Formula & System & Theory & Remark & Result \\
\hline
a-SiO$_{2}$ (4.1 OH/nm²) & acetone adsorbed, slab cell with a surface area of 1.45 nm² & transition-state theory on ωB97M-V//r2SCAN+rVV10 & not checked against measurements; one patch of a glass that a learned potential made; the slab has a lower form & Arrhenius activation energy E$_{a}$,des for desorption of the intact molecule, T = 250 °C 1.04 eV; log10 of the rate coefficient for molecular desorption in s⁻¹ at 150 °C 5.1; log10 of the rate coefficient for molecular desorption in s⁻¹ at 250 °C 7.5; log10 of the rate coefficient for molecular desorption in s⁻¹ at 350 °C 9.1; log10 of the rate coefficient for molecular desorption in s⁻¹ at 450 °C 10.3 \\
pristine Ru(0001) & RuO4 adsorbed on a full inhibitor layer of isopropanol (bound by iPrOH → C3H7O* + ½ H2; 3.8 per nm²), less one molecule per cell,, slab cell with a surface area of 1.57 nm² & transition-state theory on r2SCAN+rVV10 & not checked against measurements; with estimated vibrations & Arrhenius activation energy E$_{a}$,des for desorption of the intact molecule, T = 250 °C 4.64 eV; log10 of the attempt frequency for molecular desorption in s⁻¹ at 250 °C 17.7; log10 of the rate coefficient for molecular desorption in s⁻¹ at 150 °C -37.6; log10 of the rate coefficient for molecular desorption in s⁻¹ at 250 °C -27.0; log10 of the rate coefficient for molecular desorption in s⁻¹ at 350 °C -19.8 \\
amorphous Si3N4 with 4.3 NH2 and 4.3 NH per nm² & TiCl4 adsorbed on a full inhibitor layer of acetylacetone (enol) (bound by Hacac + NH2* → C5H7O2* + NH3; 3.4 per nm²), 1.16 nm² cell & transition-state theory on rev-vdW-DF2//r2SCAN+rVV10 & not checked against measurements; one patch of a glass that a learned potential made; the slab has a lower form; with estimated vibrations & Arrhenius activation energy E$_{a}$,des for desorption of the intact molecule, T = 250 °C 0.80 eV; log10 of the rate coefficient for molecular desorption in s⁻¹ at 150 °C 7.5; log10 of the rate coefficient for molecular desorption in s⁻¹ at 250 °C 9.3; log10 of the rate coefficient for molecular desorption in s⁻¹ at 350 °C 10.6 \\